DFT results

NbSeSBr2 (C2/m), sheet, 2 layers by r2SCAN → computed lowest direct bandgap 1.365 eV